Calculated properties

rev-vdW-DF2//r2SCAN+rVV10 predicts that the reaction AlCl3(CO)* + CO(g) → AlCl3(CO)2* at a top Al atom (originally bonded to 3 O) on a-Al$_2$O$_3$ surface, no adsorbates (1.11 nm² supercell) (remark: not checked against measurements; a state may be metastable; one patch of a glass that a learned potential made) has a reaction energy of the ligand's uptake of 0.18 eV.

DD-PBE0 on r2SCAN geometries gives an extra Nb atom in amorphous Si3N4 (Fermi level at mid-gap) (remark: not checked against measurements; a learned potential made the glass; the guest binds to a flaw of the glass in some cells) a most stable charge state of 1 e.

RPBE ΔSCF on r2SCAN+rVV10 geometries gives a W atom (in Cl4W; bonded to 4 Cl, and to 4 Al of the surface) of the adsorbed product of the step WCl5 → WCl4* + Cl* on clean Al(111) (adsorbate coverage of 0.91 per nm²) (remark: not checked against measurements; the product may have lower forms; about the mean of a spin-split line; less sure for a transition metal in a compound) a core-level W 4f7/2 binding-energy shift (relative to W bonded to 6 F in gaseous WF6, after adding the adsorbate-free surface's work function) of -9.65 eV.

rev-vdW-DF2 predicts that an ordered monolayer of the amine C18H39N (R-NH2 → RNH2*, R = octadecyl) on bare Ta(110) (5.21 molecules per nm², 2 per cell) (remark: this kind of calculation missed its lab check; such tilts were far too large) has a mean tilt of the tails from the surface normal of 23.5 degrees.

harmonic transition-state theory on rev-vdW-DF2 predicts that the reaction Ir(cod)(Cp)* → Ir(cyclo[CCHCHCHCH])(cod)* + H* on Ir(111) precovered with 5.6 CO per nm² (1.61 nm² cell, cod: 1,5-cyclooctadiene) (remark: this method missed its lab check on clean surfaces' barriers; the barrier may be too low, as DFT didn't follow the whole path; any barrier to entering the layer is left out; may be too fast, as any rise to the separated fragments isn't counted) has a log10 of the reaction probability per collision from the gas (300 °C, if the layer doesn't block it) of 0.0.

rev-vdW-DF2 predicts that the band of the symmetric C-H stretch of CH3 bonded to C (the lower in wavenumber of 2 such; one mode per cell) at the reacting site before the step (O)2Hf(NEtMe)2* + H2O → (O)2Hf(NEtMe)(OH)* + HNEtMe (earlier: Hf(NEtMe)4 binds at O-H and loses NEtMe as HNEtMe, then the grafted group loses NEtMe as HNEtMe to another O-H) on amorphous SiO$_2$ surface carrying 4.1 × 10¹⁴ OH/cm² (1.5 nm² surface cell) (remark: such values missed their lab check in r2SCAN+rVV10; one small patch, and a learned potential made the glass) has a harmonic wavenumber of 2915 cm-1.

r2SCAN meta-GGA predicts that an O atom (bonded to 2 Hf at 2.09 to 2.10 Å and 2 Zr at 2.16 to 2.49 Å; 2.4 Å from the defect's centre; 3.5 Å into the orthorhombic Hf0.5Zr0.5O2 from the electrode's outer plane that the polarization points towards) at an O vacancy (4.1 Å into the orthorhombic Hf0.5Zr0.5O2 from the electrode's outer plane that the polarization points towards) in a stack of o-phase Hf$_{0.5}$Zr$_{0.5}$O$_2$ with W(001) top and bottom electrodes (remark: one small model of the interface) has a Bader charge of O (ground state) of -1.39 e and a gain of electrons on the atom with a core hole (in the bands within about 1 eV of the Fermi level) of 0.00.

LAK on r2SCAN geometries gives an In atom (bonded to 5 O; 3.25 Å from the defect) at interstitial H (charge -1; as a hydroxyl; nearest metals In at 2.6 Å, In at 2.7 Å, In at 2.7 Å, In at 2.8 Å and In at 2.9 Å) in In$_2$O$_3$ (amorphous) (remark: such values missed their lab check, which had only other elements; a learned potential made the glass; it may ionize in a larger cell; metals trap two of the electrons, and in HSE06 such forms are almost never as stable as charge +1; includes a lasting rearrangement of the glass) a quadrupole coupling C_Q of ¹¹⁵In of 183 MHz.

HSE06 on r2SCAN+rVV10 geometries gives a bilayer of BiTeBr (Te-Bi-Br from the bottom) on BiTeBr (Br-Bi-Te from the bottom) in AcB CbA stacking (sites lettered from the bottom, anions in capitals) (remark: not checked against measurements) a calculated band gap of 1.8 eV.

DFT (PBEsol) predicts that the band of the antisymmetric C-H stretch of CH3 bonded to Si (2 modes per cell) at the reacting site after the step SiH3CH3(g) → SiH2CH3* + H* (at two bonded surface atoms (bare Ge and bare Ge)) on otherwise H-covered Si(110) (1.3 nm² cell) (remark: the product may have lower forms) has a mean length of the stretching bonds of 1.103 Å.

r2SCAN on r2SCAN+rVV10 geometries gives an N atom (in C6H18HfN3; bonded to 2 C and Hf, and to Zr of the surface) of the adsorbed product of the step O-H* + Hf(NMe2)4 → O-Hf(NMe2)3* + HNMe2 on monoclinic ZrO$_2$(001) hydroxylated to 7.5 bridged OH groups/nm² (adsorbate coverage of 0.93 per nm²) (remark: the product may have lower forms) a Bader charge of N (ground state) of -1.29 e, a Bader charge of N (with the core hole, counting its charge) of -1.21 e and an adsorbate's gain of Bader electrons with the core hole (which overstates the charge transfer) of 0.21.

r2SCAN+rVV10 predicts that the etch step (*Ge)3Ge(CH3) + H2O(g) → (*Ge)2Ge(CH3)(OH) + *GeH (H2O breaking the Ge-Ge back bond) on H-terminated Ge(111) (one H per surface Ge atom) (cell area 1.25 nm²) (remark: its k-points omit Γ, so the gap may be too wide) has a highest occupied level of the slab (before the step, relative to vacuum) of -4.56 eV and a lowest unoccupied level of the slab (before the step, relative to vacuum) of -3.07 eV.

rev-vdW-DF2 gives NbCp adsorbed on Si-terminated NbSi2(10-12) precovered with 15.6 Si per nm² (supercell area of 1.53 nm²) (remark: this method missed its lab check on clean surfaces; the layer is metastable) a formation energy (against Nb(s), CH4(g) and H2(g)) of 3.47 eV and a change in adsorption energy from the clean surface (positive if weaker) of 0.20 eV.

HSE06 on r2SCAN geometries predicts that an O atom (bonded to 3 In and 1 Zn; 2.63 Å from the defect) at an O vacancy holding two H (charge 0; as two H on metals; the missing O was bonded to 3 In and 1 Ga; nearest metals Ga at 1.8 Å, In at 2.3 Å, In at 2.4 Å, In at 2.5 Å and In at 3.6 Å) in amorphous In-Ga-Zn oxide (In:Ga:Zn = 10:1:1) (remark: such values missed their lab check; a learned potential made the glass; includes a lasting rearrangement of the glass) has a quadrupole coupling C_Q of ¹⁷O of 1.74 MHz.

transition-state theory on RPBE with r2SCAN+rVV10's prefactor predicts that a single Pt adatom at a square-microfacet (A-type) step on the Ag(111) surface (remark: the same calculation in r2SCAN+rVV10 missed its lab check on barriers; the adatom is metastable, as it's lower once it enters or rearranges the surface; the prefactor is assumed, and may be tenfold off; only a scale, as the barrier is under 3 kT) has a rate per path of descending the step by exchange (100 °C) of 7.7e+10 s⁻¹, a rate per path of descending the step by exchange (250 °C) of 1.7e+11 s⁻¹ and a rate per path of descending the step by exchange (400 °C) of 2.7e+11 s⁻¹.

transition-state theory with Eckart tunneling on ωB97M-V//ωB97X-D3(BJ) predicts that the gas-phase ligand exchange Nb((CH3)3CN)(N(CH3)2)3 + SiH2I2 → Nb((CH3)3CN)(N(CH3)2)2I + SiH2IN(CH3)2 (remark: not checked against measurements; overstated, as the saddle lies below the reactants) has a log10 of the reaction probability per collision (100 °C, high-pressure limit) of -2.3, a log10 of the reaction probability per collision (200 °C, high-pressure limit) of -3.5, a log10 of the reaction probability per collision (300 °C, high-pressure limit) of -4.2 and a log10 of the reaction probability per collision (400 °C, high-pressure limit) of -4.6.

rev-vdW-DF2//r2SCAN+rVV10 gives the reaction H2S → SH* + H* (dissociative adsorption) on bare HfO$_2$(-111) (monoclinic) (cell area 1.31 nm²) (remark: not checked against measurements) an adsorption energy before reaction (negative if bound) of -0.83 eV, a reaction energy (from the separated reactants to the product) of -1.16 eV and a reaction energy (from the separated reactants to the product, at the best site found) of -1.64 eV.

r2SCAN+rVV10 gives I/InP(110) with 12.2 I atoms nm⁻² adsorbed on the originally clean surface (1.47 nm² supercell) (remark: a lower structure may exist; a rebuilt layer, which a real surface needn't reach) a mean Bader charge (added I bonded to 2 In, with at least one of those over 0.6 Å above it) of -0.42 e and a mean I-In bond length (added I bonded to 2 In, with at least one of those over 0.6 Å above it) of 2.927 Å.

ωB97M-V/SMD//B3LYP-D4 with 12 explicit outer waters and a learned potential's vibrations gives the aqueous conversion of [Hg(C2H7NO)(OH)]⁺ (T-shaped, singlet, ligand bound by 1 alcohol OH and 1 amine N, protonated at coordinated alcohol O) to [Hg(C2H7NO)(OH)(H2O)]⁺ (T-shaped, singlet, ligand bound by 1 amine N, protonated at alcohol O) (balanced by liquid water; ligand, in any protonation state: ethanolamine) (remark: not checked against measurements; unsure by about 10 kJ/mol) a standard Gibbs energy change at 25 °C of 4.0 kJ/mol.

RPBE gives diffusion of the pair of substitutional P and a vacancy on Al sites along the Σ5 (210)[001] symmetric tilt grain boundary in L12 Al3Sc (remark: not checked against measurements) a migration barrier (along [001]) of 0.97 eV, a migration barrier (along [1-20]) of 1.02 eV, a migration barrier in the easiest direction minus the bulk's of -0.11 eV and a migration barrier in the easiest direction minus the bulk's, plus the segregation energy of -1.62 eV.

optB88-vdW//rev-vdW-DF2 gives the reaction MoCp2Cl2* → MoCp2Cl* + Cl* on Mo(110) precovered with 9.1 NH per nm² (supercell area of 1.75 nm²) (remark: the same calculation in rev-vdW-DF2 missed its lab check on clean surfaces' barriers; the layer rearranges into a higher form than its reference, and a lower one may exist; an adsorbed state may be short-lived; the layer has a lower arrangement that the search missed) an activation barrier from the adsorbed reactant of 0.07 eV.

HSE06 hybrid DFT gives a regular Hf-O bond near the interface of amorphous HfO2 on amorphous SiO2 (model 2) (0.9 Å into the amorphous HfO2 from interface 1, total charge 0, reaction: among the atoms of Hf-O + H2, a step that breaks Hf-O and H-H and forms Hf-O, Hf-H, Hf-O and O-H) (remark: one path at one site in one model; a more direct path may be much lower; may include a change elsewhere in the stack; the end differs between HSE06 and r2SCAN; not checked against measurements) a reverse barrier of 0.52 eV.

binary-encounter-Bethe (BEB) theory on G0W0 levels//ωB97X-D3(BJ) predicts that gaseous SiH2(SH) (name: dihydrido(sulfanyl)silicon) (remark: not checked against measurements) has a total electron-impact ionization cross section at 10 eV of 0.244 Å², a total electron-impact ionization cross section at 12 eV of 0.757 Å², a total electron-impact ionization cross section at 15 eV of 2.11 Å², a total electron-impact ionization cross section at 20 eV of 4.38 Å², a total electron-impact ionization cross section at 30 eV of 7.16 Å² and a total electron-impact ionization cross section at 50 eV of 8.77 Å².

r2SCAN with HSE06 band edges predicts that the Pt$_{La}$ defect in cubic lanthanum sesquioxide (Ia-3) (Wyckoff 24d, CN = 6 (O), d$_{avg}$ = 2.45 Å) (remark: spin-orbit coupling matters here, and is left out; less sure for a partly filled d or f shell; r2SCAN misplaces the host's 4f levels; a charge may not be stable; the host's gap may be too narrow) has a transition level above valence band (+1/0) of 1.85 eV, a transition level below conduction band (+1/0) of 3.08 eV, a transition level above valence band (0/-1) of 2.08 eV and a transition level below conduction band (0/-1) of 2.84 eV.